Simulation summary

Within HSE06 hybrid DFT, the (010) FeMo3S4 surface (P-1) (outermost layer FeS, subsurface S, from the bulk band edges) is found to have a conduction band minimum below the vacuum level of 4.04 eV. Within HSE06 hybrid DFT, the (110) ZnSnP2 surface (P-4m2) (outermost layer half a plane of P, subsurface ZnSn, from the bulk band edges) is found to have a conduction band minimum below the vacuum level of 4.39 eV. Experiment gives ZnSnP2 (chalcopyrite, I-42d) an electron affinity of 4.25 eV. the (101) Ga2Se3 surface (I4_1md) (outermost layer half a plane of Ga, subsurface Se, from the bulk band edges) was studied in HSE06 hybrid DFT, where its conduction band minimum below the vacuum level equals 3.59 eV. Within r2SCAN+U, the (10-1) Co2P3O10 surface (P-1) (outermost layer O, subsurface O, P, O and Co, from the bulk band edges) is found to have a conduction band minimum below the vacuum level of 7.40 eV. Within r2SCAN meta-GGA, the (110) Ag3Ga2AlSe6 surface (I-4) (outermost layer 3 Se, subsurface Ag3GaAl2, from the bulk band edges) is found to have a conduction band minimum below the vacuum level of 4.65 eV. Within r2SCAN meta-GGA, the (001) Sr2VN3 surface (C2/c) (outermost layer N, subsurface Sr, from the bulk band edges) is found to have a conduction band minimum below the vacuum level of 2.25 eV. the (103) Ag2MgSnSe4 surface (I-42m) (outermost layer Ag, subsurface Se and Mg, from the bulk band edges) was studied in r2SCAN+rVV10, where its conduction band minimum below the vacuum level equals 5.08 eV. Within r2SCAN+rVV10, the (010) C3H5LiO4 surface (P2_1/c) (outermost layer H, subsurface O, from the bulk band edges) is found to have a conduction band minimum below the vacuum level of 1.10 eV. Within r2SCAN+rVV10, the (110) CsSbS2 surface (P2_1/c) (outermost layer Cs, subsurface S, from the bulk band edges) is found to have a conduction band minimum below the vacuum level of 2.23 eV. Within HSE06 hybrid DFT, the (001) surface of FeNbO4 (C2/m) (ending in O over O and FeO, from the bulk band edges) is found to have a conduction band minimum below the vacuum level of 4.05 eV. Within r2SCAN+U, the (311) surface of CaMo2O4 (Fd-3m) (ending in 2 O (out of 3 O) over O, from the bulk band edges) is found to have a conduction band minimum below the vacuum level of 1.22 eV. The (0001) surface of BaAgSb (P63/mmc) (ending in half a plane of Ba over AgSb, from the bulk band edges) was studied in HSE06 hybrid DFT (remark: The ionisation energy lies outside the usual range, so it may be wrong), where its conduction band minimum below the vacuum level equals 0.56 eV. the (102) MgCd2ZnTe4 surface (I-4) (outermost layer MgCd2ZnTe3, subsurface Te, from the bulk band edges) was studied in r2SCAN+rVV10, where its conduction band minimum below the vacuum level equals 3.92 eV. Within r2SCAN meta-GGA, the (001) SnO2 surface (Pbcn) (outermost layer O, subsurface Sn, O, O, Sn, O, O and Sn, from the bulk band edges) is found to have a conduction band minimum below the vacuum level of 6.22 eV. In experiments on SnO2 (phase not stated), the electron affinity is 4.3 eV (conduction band minimum relative to vacuum). Within r2SCAN meta-GGA, the (010) M'-type YTaO4 surface (outermost layer 2 O, subsurface Y, from the bulk band edges) is found to have a conduction band minimum below the vacuum level of 3.30 eV. the (0001) BaGa2O4 surface (P6_322) (outermost layer BaO, subsurface Ga, from the bulk band edges) was studied in r2SCAN meta-GGA, where its conduction band minimum below the vacuum level equals 1.86 eV. the (100) EuCuTeF surface (P4/nmm) (outermost layer EuCuTeF, subsurface EuCuTeF, from the bulk band edges) was studied in r2SCAN meta-GGA, where its conduction band minimum below the vacuum level equals 1.90 eV. the (110) beta-Ni2P2O7 surface (outermost layer 2 O, subsurface Ni, from the bulk band edges) was studied in HSE06 hybrid DFT, where its conduction band minimum below the vacuum level equals 3.23 eV. the (110) AgMg2AlTe4 surface (I-42m) (outermost layer AgAlTe2, subsurface Te, from the bulk band edges) was studied in r2SCAN+rVV10, where its conduction band minimum below the vacuum level equals 3.47 eV. Within r2SCAN meta-GGA, the (201) ordered Ba0.75Sr0.25O surface (Cmmm) (outermost layer Ba3SrO4, subsurface Ba3SrO4, from the bulk band edges) is found to have a conduction band minimum below the vacuum level of 0.88 eV. Within r2SCAN meta-GGA, the (-112) ordered Hf0.75Ti0.25O2 surface (P-1) (outermost layer 2 O, subsurface 3 O, from the bulk band edges) is found to have a conduction band minimum below the vacuum level of 3.91 eV. Within r2SCAN meta-GGA, the (10-10) surface of Pb5(PO4)3Cl (P63/m) (ending in Pb over O, from the bulk band edges) is found to have a conduction band minimum below the vacuum level of 2.48 eV. the (011) SrS3 surface (Aea2) (outermost layer Sr, subsurface 2 S, from the bulk band edges) was studied in HSE06 hybrid DFT, where its conduction band minimum below the vacuum level equals 2.67 eV. Within r2SCAN meta-GGA, the (100) monoclinic Y2WO6 surface (outermost layer half a plane of YO2, subsurface O, from the bulk band edges) is found to have a conduction band minimum below the vacuum level of 2.99 eV. Within HSE06 hybrid DFT, the (0001) As2Se2S surface (R-3m) (outermost layer Se, subsurface As, from the bulk band edges) is found to have a conduction band minimum below the vacuum level of 4.46 eV. Within HSE06 hybrid DFT, the (001) stannite Cu2HgSiTe4 surface (outermost layer half a plane of Cu, subsurface 2 Te, from the bulk band edges) is found to have a conduction band minimum below the vacuum level of 4.02 eV. Within r2SCAN+rVV10, the (110) Ba4HfAs4 surface (P4_2/nmc) (outermost layer 2 Ba, subsurface 2 As, from the bulk band edges) is found to have a conduction band minimum below the vacuum level of 2.12 eV. Within HSE06 hybrid DFT, the (001) Fe4O5 surface (Cmcm) (outermost layer O, subsurface Fe and O, from the bulk band edges) is found to have a conduction band minimum below the vacuum level of 4.24 eV. The (110) surface of IrAs3 (Im-3) (ending in As over 2 As, from the bulk band edges) was studied in HSE06 hybrid DFT, where its conduction band minimum below the vacuum level equals 3.86 eV. the (01-12) MgB9N surface (R-3m) (outermost layer Mg (out of MgN), subsurface N (out of MgN) and B, from the bulk band edges) was studied in r2SCAN meta-GGA, where its conduction band minimum below the vacuum level equals 2.98 eV. the (100) CoSn2O5 surface (Cmcm) (outermost layer CoSn2O5, subsurface CoSn2O5, from the bulk band edges) was studied in r2SCAN+U, where its conduction band minimum below the vacuum level equals 4.34 eV. Within HSE06 hybrid DFT, the (110) cation-ordered rock-salt Li3NbO4 surface (outermost layer Li2O2, subsurface Li2Nb, from the bulk band edges) is found to have a conduction band minimum below the vacuum level of 1.76 eV.